First-principles data

Task: estimate the rev-vdW-DF2 result for MoWSe2Te2 [P3m1, #156].
Answer: formation energy -0.36 eV per atom

Q: What does PET-OMAD-S (machine-learned potential) give for KLiBr2 [P4/mmm, #123]?
A: The formation energy is -1.55 eV per atom.

Task: estimate the DFT-LDA result for Y3ScO6 [R3, #146] (remark: doubtful: it includes the strain energy of another functional's geometry).
Answer: formation energy -4.01 eV per atom

Q: What does optB88-vdW give for Zr2NbMoC4 [R3m]?
A: The formation energy is -0.67 eV per atom.